rev-vdW-DF2 gives bond scission SiH3N(CH3)2* → SiH2N(CH3)2* + H* on the δ-Ni2Si(100) slab (b < a < c) terminated in Ni and precovered with 22.9 Ni per nm² (cell cross-section 1.05 nm^2) a breaking Si-H bond distance at the TS of 2.02 angstrom, a magnitude of the imaginary frequency at the transition state in the rigid-slab approximation of 546 1/cm and a net Bader charge of the adsorbate at the transition state of 0.14 e. rev-vdW-DF2 gives the SiHCl3* → SiCl3* + H* step on Si-terminated t-WSi2(112) at a N(CH3)2 precoverage of 4.0 nm⁻² (cell cross-section 1.24 nm^2) (remark: the barrier may be too low, as DFT didn't follow the whole path) a breaking Si-H bond distance at the TS of 2.10 angstrom, a magnitude of the imaginary frequency at the transition state in the rigid-slab approximation of 410 1/cm, a net Bader charge of the adsorbate at the transition state of -0.63 e and a ZPVE correction to the forward barrier height of -0.14 eV. rev-vdW-DF2 gives the reaction Si3H8* → SiH3SiH2SiH2* + H* on Si-terminated MnP-type RhSi(011) (axes b < a < c) precovered with 8.8 Cl per nm² (1.58 nm² cell) (remark: the barrier may be too low, as DFT didn't follow the whole path) a breaking Si-H bond distance at the TS of 2.14 angstrom, a magnitude of the imaginary frequency at the transition state in the rigid-slab approximation of 229 1/cm, a net Bader charge of the adsorbate at the transition state of 0.43 e and a ZPVE correction to the forward barrier height of -0.04 eV. rev-vdW-DF2 gives the reaction SiH3N(CH3)2* → SiH2N(CH3)2* + H* on Si-terminated TaSi2(10-12) precovered with 7.9 CH3O per nm² (1.53 nm² cell) (remark: the layer has a lower arrangement that the search missed; the surface itself rearranges; counts from the reactant's rearranged layer; the top may be too high, as its layer is in a higher form than the reactant's; the search may have missed a lower arrangement of the layer; may include a further rebuilding of the surface) a breaking Si-H bond distance at the TS of 2.19 angstrom, a magnitude of the imaginary frequency at the transition state in the rigid-slab approximation of 284 1/cm, a net Bader charge of the adsorbate at the transition state of -0.91 e and a ZPVE correction to the forward barrier height of 0.00 eV. rev-vdW-DF2 predicts that H loss from adsorbed SiH(CH3)3 to give Si(CH3)3* and H* on Mo(110) after preadsorption of 2.3 C5H5 per nm² (cell cross-section 1.75 nm^2) has a breaking Si-H bond distance at the TS of 1.61 angstrom, a magnitude of the imaginary frequency at the transition state in the rigid-slab approximation of 90 1/cm, a net Bader charge of the adsorbate at the transition state of -0.15 e and a ZPVE correction to the forward barrier height of -0.01 eV.